Computed values

formula & symmetry & system & method & E_form [eV] \\
\hline
Ba2Ga4PdZn3 & P-4m2 & neutral Ga on the Zn site (GaZn) (4-fold site), 30-atom cell, chemical potentials of the pure elements & DFT (PBEsol) & -0.37 \\